DFT (r2SCAN) predicts that Sb₃S₂ (space group R3̄m) has a ΔHf of -0.07 eV atom⁻¹. DFT (LDA) gives Sc₂HfIn (space group P4/mmm) (remark: doubtful: it includes the strain energy of another functional's geometry) a ΔHf of -0.24 eV atom⁻¹. r2SCAN+SOC predicts that MnP-type PdGe (space group Pnma) has a ΔHf of -0.42 eV atom⁻¹. MACE-MPA-0 (machine-learned potential) gives Ni₃Pd₃Cd₂ (space group P3̄m1) ((2,2) superlattice) a ΔHf of -0.06 eV atom⁻¹. AM05 predicts that CoPdSi2 (space group P21/m) (1 + 1 superlattice) (remark: doubtful: it includes the strain energy of another functional's geometry) has a ΔHf of -0.65 eV atom⁻¹. PET-OMat-S (machine-learned potential) gives HfTiCo₂B₆ (space group C2/m) ((2,2) superlattice) a ΔHf of -0.69 eV atom⁻¹. revTPSS gives Lu₂SbBi (space group R3̄m) (remark: doubtful: it includes the strain energy of another functional's geometry) a ΔHf of -1.05 eV atom⁻¹. r2SCAN+rVV10 predicts that NbMoS₄ (space group R3m) ((1,1) superlattice) has a ΔHf of -1.16 eV atom⁻¹. r2SCAN+D3(BJ) predicts that CuHg₂BSe₄ (space group I4̄) (remark: doubtful: it includes the strain energy of another functional's geometry) has a ΔHf of -0.21 eV atom⁻¹. DFT-PBEsol gives LaScAl₂O₆ (space group P4/mmm) ((1,1) superlattice) a ΔHf of -3.21 eV atom⁻¹. HSE06+D3(BJ) gives ZrTiSe₂S₂ (space group Cm) ((1,1) superlattice) a ΔHf of -1.55 eV atom⁻¹. DFT (r2SCAN) predicts that AuZn₃ (space group I4/mmm) has a ΔHf of -0.14 eV atom⁻¹. In the lab, AuZn3 (Pm-3n) shows a formation enthalpy of -93.8 kJ/mol (298 K).